At the GGA-PBEsol level, LuB6 [Pm-3m] shows a mass per unit volume of 5.964 g/cm³, an average nearest-neighbor distance of 1.805 Å, an a-axis length of 4.057 Å and an average of the 24 shortest interatomic distances from the Lu site of 2.979 Å. In the lab, it shows a density of 5.74 g/cm³ (X-ray) and a = 4.11 Å (cubic, CsCl type).